Computed values

crystal; symmetry; case; method; result
NiLi₂F₆; P4₂/mnm, no. 136; -; HSE06; calculated least direct gap 4.11 eV
Bi₃AuPt₂Gd₃; P3m1, no. 156; -; r²SCAN; formation energy -1.0 eV/atom
D03 W₃Ta; -; -; PBE; volume 17 Å³/atom
InHg₂Ac; Fm3̄m, no. 225; -; r²SCAN; volume 28 Å³/atom
Sn₂Co₃Nb₂; P4̄m2, no. 115; -; r²SCAN; "largest atomic moment 1.54 μB; magnetisation 0.31 T; size of the spin polarisation at Fermi level 94 %; lead of parallel spins over the best other order 21 meV per magnetic atom"
Al₂MgTe₂Br₂; P3m1, no. 156; -; r²SCAN+rVV10; "density 3.95 g/cm³; energy above competing phases 17 meV/atom; cohesive energy 3.44 eV/atom"
VCa₂O₄; Cmce, no. 64; j: 0.32, double counting: following, kelvin: 600; PBEsol+DMFT at 600 K with J = 0.32 eV; magnetic ions' share of the states at the poorer edge of the gap by DMFT, taken as 0 if there is no gap or a wide band sets it 0.0 %
Bi6Cd3Te2Cl8; P-1; no spin; r²SCAN+rVV10; volume 30 Å³/atom
Ba2Hg3O4I2; C2/m; -; r²SCAN; net magnetic moment 0.0 μB/atom
GaV₂B₂; Pmmn, no. 59; -; r²SCAN; "density 6.33 g/cm³; energy above competing phases 112 meV/atom; cohesive energy 5.53 eV/atom; states at Fermi level 0.41 per eV per atom"
ZrRhAs; F-43m; -; HSE06; calculated least direct gap 1.99 eV
V₂NaSiO₆; C2, no. 5; -; r²SCAN+U; calculated band gap 1.0 eV